r2SCAN gives an In atom (neighbours O at 2.11, 2.13, 2.14, 2.17, 2.24 and 2.26 Å; nearest metal In at 2.98 Å; 3.39 Å from the defect) at interstitial H (charge 0; as H on metal; nearest metals Zn at 1.7 Å, Zn at 2.3 Å, Zn at 2.9 Å, Ga at 3.1 Å and In at 3.4 Å) in amorphous InGaZnO4 of low density (5.24 g/cm³) (remark: a learned potential made the glass; this method's Ga and In couplings were 30 to 70% too small in two measured radicals; the isotropic part lacks core polarization; this form is never the stable one in HSE06) an isotropic ¹¹⁵In hyperfine coupling of -23.4 MHz, a principal ¹¹⁵In hyperfine value (smallest in size) of -23.0 MHz, a principal ¹¹⁵In hyperfine value (middle in size) of -23.6 MHz and a principal ¹¹⁵In hyperfine value (largest in size) of -23.8 MHz.